{"compound": "a single Ni adatom on Mg(0001)", "method": "r²SCAN+rVV10", "distance to the nearest Mg atom (at the easiest hop's saddle) [Å]": 2.42, "height above the clean surface's outermost atom (at the easiest hop's saddle) [Å]": 1.48, "magnitude of its Hirshfeld spin moment (at the easiest hop's saddle) [μB]": 0.00}